Simulation summary

According to LDA, chalcopyrite AgGaS₂ [I4̄2d, tetragonal] (remark: doubtful) has a static k value of 10.2. When it is measured, the static permittivity is 8.37 (chalcopyrite).

According to PBEsol, ZnCdSSe [Cm, monoclinic] (-0.5% biaxial strain parallel to (001)) (remark: doubtful) has a static k value of 9.9.

At the PBEsol level, IrPS [Pmn2₁, orthorhombic] shows a static k value of 17.4.

According to r2SCAN, CdMg4O5 [I-4m2] (+4.5% shear strain between [001] and [100]) has a static k value of 6.6.

At the N12 level, rubidium lithium indium fluoride (Rb₂LiInF₆) [Fm3̄m, cubic] shows a static k value of 8.6.

At the PBEsol level, wolframite-type InVO4 [P2/c] (-3% biaxial strain in the (001) plane) shows a static k value of 41.0.

According to PBEsol, Sr₅Te₄Se [C2/m, monoclinic] has a static k value of 11.7.

According to PBEsol+U, CuBTeSe [Cc, monoclinic] has a static k value of 10.6.

According to PBEsol, Cd4ZnS4Se [R3m] (+3.6% biaxial strain in the (0001) plane, other dimensions held) (remark: doubtful) has a static k value of 11.4.

According to PBEsol, barium zirconium oxide (Ba₆ZrO₈) [Fm3̄m, cubic] has a static k value of 26.8.

According to r2SCAN, lanthanum yttrium lutetium oxide (LaY₂LuO₆) [P3m1, trigonal] (-1.5% (0001) biaxial strain, out-of-plane dimension fixed) has a static k value of 18.6.

According to GAM, rubidium sodium selenide (RbNaSe) [P4/nmm, tetragonal] has a static k value of 9.5.